Simulation summary

formula  symmetry  system  functional  remark  result
amorphous indium gallium zinc oxide with an atomic ratio of In:Ga:Zn = 1:2:1  -  O atom (bonded to 1 In, 1 Ga and 1 Zn; 3.05 Å from the defect) at an O vacancy holding one H (charge +1; as H on metal; the missing O was bonded to 2 In and 1 Ga; nearest metals Ga at 1.9 Å, In at 2.3 Å, In at 2.3 Å, Zn at 3.0 Å and In at 3.7 Å)  LAK on r2SCAN geometries  such values missed their lab check; a learned potential made the glass  quadrupole coupling C_Q of ¹⁷O 5.17 MHz
InAlP2 (P-4m2) with S on 1.56% of the P sites (3.4×10²⁰ cm⁻³)  -  ordered alloy, periodic array of neutral dopants, at the undoped r2SCAN lattice, no spin-orbit coupling  LAK on r2SCAN geometries  the same calculation in HSE06 missed its lab check; the sampled k-points may miss some valleys  Fermi level above the valence band edge 2.468 eV; optical effective mass of the electrons 0.464 m_e; unscreened plasma energy 1.01 eV
(110) MgF2  -  top Mg atom (originally bonded to 5 F) carrying 2 CH3COO (the surface has 2 F fewer), cell area 1.58 nm²  r2SCAN+rVV10  a state may be metastable  Bader charge of the Mg atom 1.79 e; total Bader charge of the ligands -1.74 e; outward displacement of the Mg atom 0.15 Å; length of the Mg atom's shortest bond to the surface 2.00 Å; number of the Mg atom's remaining bonds to the surface 4
adsorbed HCl on Al/Ru-terminated RuAl(110)  -  -  r2SCAN+rVV10//rev-vdW-DF2  the same calculation in rev-vdW-DF2 missed its lab check; the slab's lower magnetic state isn't used  adsorption energy (negative if bound) -0.50 eV
initial complex formed between Ru(CO)3 and PH3 in the gas phase before the oxidative-addition step that yields RuH(PH2)(CO)3  -  singlet spin state  PBE0-D3(BJ)//ωB97X-D3(BJ)  not checked against measurements  enthalpy at 298 K relative to the separated reactants -163.2 kJ/mol
SiF3-NHSi(OH)3 + H3PO4 reaction in water (Si–N bond breaking, silicon nitride cluster model)  -  with 3 extra explicit water molecules and 1 M etchant, via an associative route  ωB97M-V/SMD//B3LYP-D4  this method missed its lab check; another path, with a much lower barrier, may be taken instead; ωB97M-V's Si-N barriers are far below those from measured etch rates  gas-phase electronic part of the Gibbs energy barrier at 25 °C 17.4 kJ/mol; continuum solvation part of the Gibbs energy barrier at 25 °C 34.3 kJ/mol; zero-point part of the Gibbs energy barrier at 25 °C -12.5 kJ/mol; thermal enthalpy part of the Gibbs energy barrier at 25 °C 1.8 kJ/mol; entropic (-TΔS) part of the Gibbs energy barrier at 25 °C -6.6 kJ/mol
V_Ge close to the interface between pseudomorphic Ge and Si(001)  -  on the Ge side, 3.6 Å from interface 1, site with 4 Ge nearest neighbors, Fermi level at the Ge valence band maximum, Ge reservoir  HSE  one site in one model; not checked against measurements  formation energy (charge 0) 1.78 eV; formation energy (charge -1) 1.85 eV; formation energy (charge -2) 2.12 eV
α-cristobalite SiO2(101) with 4.9 single silanols per nm²  -  reaction O-ZrCl(OH)2* + H2O → O-Zr(OH)3* + HCl (co-reactant's ligand exchange; following O-H* + ZrCl4 → O-ZrCl3* + HCl and then O-ZrCl3* + H2O → O-ZrCl2(OH)* + HCl and then O-ZrCl2(OH)* + H2O → O-ZrCl(OH)2* + HCl; the grafted Zr is bonded to one O and one OH of the surface), 1.63 nm² cell  RPBE//r2SCAN+rVV10  r2SCAN+rVV10 missed its lab check on barriers; the saddle may be that of another motion  activation barrier (from the adsorbed state) 0.58 eV; transition-state energy (relative to the separated reactants) 0.26 eV; reverse barrier (from the adsorbed products) 0.07 eV; overall barrier (largest rise from any state to a later one, desorption included) 0.69 eV
F_O in the Ru(0001)/a-Al2O3/Ru(0001) stack  -  N = 10.5×10¹³ cm⁻², a-Al2O3 site coordinated to 3 Al, 4.3 Å from the electrode's outermost plane at interface 1  HSE  one site in one model; run without spin; not checked against measurements  formation energy at the electrode's Fermi level (against F2 molecules and O2 molecules) -0.27 eV
bixbyite In2O3  Ia-3  technetium atom occupying an indium lattice site, 6-fold O-coordinated In site, mean distance 2.19 Å, total magnetic moment 2 μB for q = +2 and 3 μB for q = +1, metastable configuration for q = +1  r²SCAN  the host also self-traps holes; such energies were too low in their lab check  vertical emission energy if radiative (hole capture at charge +1) 0.21 eV
orthorhombic antipolar Hf0.5Zr0.5O2 (space group No. 61, Pbca) containing titanium on 12.5% of its cation sites  -  epitaxially strained to the (111) plane of the polar phase at -2% biaxial strain, in its own lowest-energy orientation, single Hf14Zr14Ti4O64 SQS  GGA-PBEsol  not checked against measurements  energy relative to the polar Pca21 film -16.3 meV per formula unit
gaseous HfCpBr2  -  name: dibromo(cyclopentadienyl)hafnium  binary-encounter-Bethe (BEB) theory on G0W0 levels//ωB97X-D3(BJ)  not checked against measurements  electron-impact ionization rate coefficient (Maxwellian electrons, kT = 2 eV) 1.4e-15 m³/s; electron-impact ionization rate coefficient (Maxwellian electrons, kT = 3 eV) 8.6e-15 m³/s; electron-impact ionization rate coefficient (Maxwellian electrons, kT = 5 eV) 4.6e-14 m³/s; electron-impact ionization rate coefficient (Maxwellian electrons, kT = 10 eV) 2.1e-13 m³/s
hydroxylated α-Al2O3(0001) with a bridging OH density of 15.3 nm⁻²  -  those unreacted O-H bonds that were held in place (15 per cell) around the step O-H* + Hf(MeCp)2Me(OMe) → O-Hf(MeCp)2(OMe)* + CH4, simulation cell of 1.4 nm²  finite-field PBEsol  not checked against measurements; each bond is taken as a local mode  summed infrared intensity of their stretches (before the step, field normal to the surface) 89 km/mol
amorphous gallium zinc oxide with an atomic Ga:Zn ratio of 2:1  -  Ga atom (bonded to 4 O; 3.60 Å from the defect) at an O vacancy (charge +2; the missing O was bonded to 2 Ga and 1 Zn; nearest metals Ga at 2.0 Å, Ga at 2.3 Å, Zn at 2.5 Å, Ga at 3.1 Å and Ga at 3.4 Å)  r²SCAN  not checked against measurements; a learned potential made the glass; includes a lasting rearrangement of the glass; without the cell's charged background, about 0.2 eV higher per unit of positive charge; with the core hole its sign may differ  initial-state Ga 1s binding-energy shift (relative to its element's mean in the defect-free film) 0.26 eV; initial-state Ga 1s binding-energy shift (relative to the same atom without the defect) 0.47 eV
near-interface O vacancy in Al2O3/Si(001)  -  interface 2 (bottom Si(001) face against a-Al2O3), d = 2.3 Å into the Al2O3, site bonded to 3 Al atoms  TASK  one site in one model; shallow levels aren't counted; a lower structure may be missing  stable charge across the gap of Si 2 e
amorphous indium gallium zinc oxide with an atomic ratio of In:Ga:Zn = 1:3:6  -  O atom (neighbours Ga at 1.93 Å (which has 4 O), Zn at 1.97 Å (4 O), Zn at 1.99 Å (3 O), In at 2.16 Å (5 O); 2.54 Å from the defect) at an O vacancy (charge +2; the missing O was bonded to 1 Ga and 3 Zn; nearest metals Zn at 2.0 Å, Zn at 2.5 Å, Zn at 2.8 Å, Zn at 2.8 Å and Ga at 3.0 Å), 1 eV line broadening, absolute energy scale set by the measured peak of ZnO  r2SCAN with a full core hole  not checked against measurements; a learned potential made the glass; includes a lasting rearrangement of the glass  peak cross-section of the O K-edge absorption (1st of 3 peaks) 1.44 Mb; peak cross-section of the O K-edge absorption (2nd of 3 peaks) 0.69 Mb; peak cross-section of the O K-edge absorption (3rd of 3 peaks) 0.44 Mb
bare Co(0001) substrate  -  ordered monolayer of the carboxylic acid C19H38O2 (R-COOH → RCOO* + ½ H2, R = octadecyl), 3.81 molecules/nm², 1 per cell  r2SCAN+rVV10 on rev-vdW-DF2 geometries  this kind of calculation missed its lab check; such changes were mostly too negative  change in work function on coating -1.48 eV
Sb2Te3  -  primary Te recoil, tetradymite structure, PKA bonded to 6 Sb, 140-atom supercell at 0 K, r2SCAN+rVV10 lattice constants, recoil direction [0.09 0.91 -1 -0.23], 41° off the nearest bond direction, impact parameter 0.9 Å to the Te atom 4.3 Å ahead, single trajectory at a PKA energy of 17.2 eV  r2SCAN molecular dynamics  -  potential energy over the perfect crystal's (at 80.01 fs) 7.16 eV; potential energy over the perfect crystal's (at 119.78 fs) 8.86 eV; potential energy over the perfect crystal's (at 180.48 fs) 12.49 eV; potential energy over the perfect crystal's (at 262.98 fs) 11.26 eV; potential energy over the perfect crystal's (at 397.98 fs) 11.15 eV; potential energy over the perfect crystal's (at 592.98 fs) 9.88 eV
diffusion of the pair of substitutional Ru and a vacancy on Al sites along the (112)[1-10] symmetric tilt grain boundary in θ-CuAl2  -  -  RPBE  not checked against measurements; the defect's lowest form includes an antisite, and might come apart  segregation energy from the same defect in bulk CuAl2 (negative if bound) -2.51 eV
Ge(100) slab with S surface coverage of 9.4 atoms per square nanometre, built from the bare p(2×2) surface with buckled dimers  -  cell area 1.28 nm²  r2SCAN+rVV10  a rebuilt layer, which a real surface needn't reach; from a provisional projection  mean ICOHP of the intact back bonds to Ge before the modification (surface Ge bonded to 1 S of the added atoms) -4.76 eV; mean ICOHP of the intact back bonds to Ge after the modification (surface Ge bonded to 1 S of the added atoms) -5.01 eV
reaction Ru(chd)(CO)3* → Ru(CO)3* + chd* on Ru(0001) precovered with 7.5 CO per nm²  -  1.59 nm² cell, chd: 1,3-cyclohexadiene  optB88-vdW//rev-vdW-DF2  the same calculation in rev-vdW-DF2 missed its lab check on clean surfaces' barriers; the barrier may be too high, as the path starts above the reactants' lowest state; the path may rise further; only an estimate, as no saddle converged  activation barrier from the adsorbed reactant 2.54 eV; energy of the transition state relative to the gas-phase reactant -0.49 eV
exchange reaction SnH(CH3)3(g) + SiH4(g) → SnH2(CH3)2(g) + SiH3CH3(g)  -  -  r2SCAN-D4//ωB97X-D3(BJ)  not checked against measurements  activation enthalpy at 298 K (from separated reactants, singlet path) 242.7 kJ/mol
clean GaAs(110) with adsorbed C2H6  -  molecular adsorption, coverage 0.74 nm⁻²  r2SCAN+rVV10  -  deformation energy of the surface 0.00 eV; deformation energy of the adsorbate 0.01 eV; interaction energy of the deformed adsorbate and surface -0.29 eV; nonlocal dispersion term of the adsorption energy -0.16 eV
CoSi  P213  interstitial bromine atom, in 1 bar HBr + 1 bar H2, provided no compound precipitates  r2SCAN+rVV10 on rescaled r2SCAN geometries  not checked against measurements; the small cell strains the interstitial, raising its energy  log10 of the solubility in Br atoms per host atom (100 °C) -162.0; log10 of the solubility in Br atoms per host atom (400 °C) -92.1; log10 of the solubility in Br atoms per host atom (800 °C) -59.7
bare Ni(111) substrate  -  ordered monolayer of the carboxylic acid C3H6O2 (R-COOH → RCOO* + ½ H2, R = ethyl), 3.85 molecules/nm², 1 per cell  r2SCAN+rVV10 on rev-vdW-DF2 geometries  this kind of calculation missed its lab check; such changes were mostly too negative  change in work function on coating -1.30 eV
post-reaction complex of the ligand exchange RhCl3 + GeH4 → RhHCl2 + GeH3Cl in the gas phase  -  singlet spin state  ωB97X-D3(BJ)  -  Rh-Cl distance (bond that the reaction breaks) 2.50 Å; Rh-Cl Mayer bond order (bond that the reaction breaks) 0.42; Ge-H distance (bond that the reaction breaks) 2.70 Å; Ge-H Mayer bond order (bond that the reaction breaks) 0.00; Rh-H distance (bond that the reaction forms) 1.49 Å; Rh-H Mayer bond order (bond that the reaction forms) 0.93
aqueous-phase scission of the indium–oxygen bond in InCl2(H2O)-OIn(OH)2(H2O) (a molecular model for In2O3) by HCl  -  extra explicit H2O: 3, etchant: 1 mol/L, preassociated, pathway: metal binds incoming ligand first  r2SCAN-D4/SMD//B3LYP-D4  this method missed its lab check; the change with temperature is unreliable; the metal has fewer neighbors than in many solids, so may react far more easily than its film; the metal may hold too few waters; ωB97M-V's barriers on metals are below measured ones; forms with a further bridge, which can be much lower, were left out  log10 of the Eyring rate per bond in s⁻¹ (80 °C, 1 mol/L of preassociated etchant) 7.3
baddeleyite (ZrO2)  -  chlorine atom occupying an oxygen lattice site adjacent to a strontium atom occupying a zirconium lattice site, charge -2, spin 1/2, on the O site with 3 Zr at a mean 2.09 Å, about C1 symmetry, nucleus: Zr with 7 O at 2.06 to 2.30 Å, 3.09 Å from the atom with the most spin  HSE  -  net spin on the atom (in its Voronoi cell) 0.188 electrons; net s spin on the atom (in its PAW sphere) 0.013 electrons; net p spin on the atom (in its PAW sphere) 0.001 electrons; net d spin on the atom (in its PAW sphere) 0.130 electrons; net f spin on the atom (in its PAW sphere) 0.001 electrons
AlF3  -  primary Al recoil, α-AlF3, coordination 6 (F), 176-atom cell at 0 K, knock-on direction ≈3° from [10-10] and 40° from the nearest bonded neighbour, miss distance 1.1 Å to the F atom 1.4 Å ahead, single run with 81 eV recoil energy  r2SCAN molecular dynamics  -  distance of the struck atom from its site (at 36.15 fs) 5.99 Å; distance of the struck atom from its site (at 53.98 fs) 6.29 Å; distance of the struck atom from its site (at 80.65 fs) 6.61 Å; distance of the struck atom from its site (at 121.65 fs) 6.12 Å; distance of the struck atom from its site (at 182.99 fs) 5.90 Å; distance of the struck atom from its site (at 269.62 fs) 4.87 Å
Cu on In's site near the interface of amorphous HfO2 on amorphous In2O3  -  3.2 Å into the amorphous In2O3 from interface 1  HSE  one site in one model; a metastable level; the glass itself may hold the carrier; includes a wider rearrangement of the stack; involves a charge at which the stack's own anions bond to each other  transition level above valence band of amorphous In2O3 (+1/0) 1.51 eV
Pt(C2H3N3)2(H2O)2²⁺ (aq)  -  square planar, singlet, ligand bound by 2 ring N, protonated at ring N ×2; ligand, in any protonation state: 1,2,4-triazole  B3LYP-D4/C-PCM with no outer waters  -  shortest bond length from Pt to the ligand's ring N 1.988 Å; longest bond length from Pt to the ligand's ring N 1.998 Å; bond length from Pt to water 2.080 Å
bare monoclinic HfO2(-111)  -  C atom (bonded to 3 H and Al, and to Hf of the surface) of intact adsorbed AlMe3, coverage 0.76 per nm²  r2SCAN+rVV10  -  shortest bond length C-H 1.09 Å; longest bond length C-H 1.10 Å; bond length C-Al 2.10 Å; bond length C-Hf (to the surface) 2.52 Å; height above the adsorbate-free surface's top heavy atom 1.6 Å